Simulation summary

LaPdZnGe2 in I-4m2, No. 119 / r2SCAN meta-GGA / N(E) within ~0.2 eV of EF: 0.243 states/eV per atom
HfZrN2(100) surface in Pmmn, No. 59, 14.1 Å thick / r2SCAN meta-GGA / N(E) within ~0.2 eV of EF: 0.379 states/eV per atom
YFeGe in I4/mmm, (100) surface, 8.0 Å film / DFT (PBEsol) / N(E) within ~0.2 eV of EF: 0.884 states/eV per atom / spin polarisation in the vicinity of the Fermi level: -32.74 % / largest on-site spin moment: 1.601 μB
Y3Pt2AuZn3(10-10) surface in P-62m, No. 189, 18.9 Å thick / OFR2 / N(E) within ~0.2 eV of EF: 0.698 states/eV per atom
Ta5NbMo6(001) surface in Immm, No. 71, 20.3 Å thick / HSE06 hybrid DFT / N(E) within ~0.2 eV of EF: 0.595 states/eV per atom
Ti5Ir6Zn(001) surface in Immm, No. 71, 12.3 Å thick / r2SCAN+D3(BJ)-ATM / N(E) within ~0.2 eV of EF: 0.731 states/eV per atom
HfCu2In, slab cut parallel to the (110) plane, ca. 9 Å thick / r2SCAN meta-GGA / N(E) within ~0.2 eV of EF: 0.418 states/eV per atom
SrLaGe4 in I-4m2, No. 119 / TM / N(E) within ~0.2 eV of EF: 0.407 states/eV per atom
BaCuSe2 in P4/nmm, (001) surface, 9.4 Å film / DFT (PBEsol) / N(E) within ~0.2 eV of EF: 0.408 states/eV per atom
Ba4MgIn(110) surface in P4/mmm, No. 123, 9.0 Å thick / r2SCAN+SOC (remark: doubtful) / N(E) within ~0.2 eV of EF: 1.100 states/eV per atom
Ti2PtAgAl2(11-20) surface in P-6m2, No. 187, 4.4 Å thick / DFT (PBEsol) / N(E) within ~0.2 eV of EF: 1.423 states/eV per atom
Ti6IrCo in I4/mmm, No. 139 / r2SCAN meta-GGA / N(E) within ~0.2 eV of EF: 1.008 states/eV per atom / spin polarisation in the vicinity of the Fermi level: -0.10 % / largest on-site spin moment: 1.456 μB